Compound & Case & Theory & Remark & Threshold energy for recoil ejection [eV] & Threshold recoil energy divided by the unrelaxed removal energy \\
\hline
bare Si(100), with buckled dimers (p(2×2)) & recoil ejection of Si from the surface, kick along the outward normal to the Si atom, which has 4 Si-Si bonds to the surface and lies 1.46 Å below the highest atom, 1.18 nm² cell at 0 K & r2SCAN molecular dynamics & this method missed its lab check on differences between elements' cohesive energies; it probably has to squeeze past another atom & 10.2 & 1.26 \\